Simulation summary

Crystal	Functional	Remark	Result
single ruthenium adatom on ruthenium (0001) with titanium on a quarter of the top-layer lattice sites	RPBE	not checked against measurements; the added element's arrangement is assumed	hopping diffusion barrier in the easiest direction 0.645 eV
single W adatom on Cu(111) with In in a quarter of its top layer	r2SCAN+rVV10	not checked against measurements; the adatom is metastable, as it's lower once it enters or rearranges the surface; functionals disagree on its spin; the added element's arrangement is assumed	hopping diffusion barrier in the easiest direction 0.628 eV; barrier for exchange with a surface atom 0.796 eV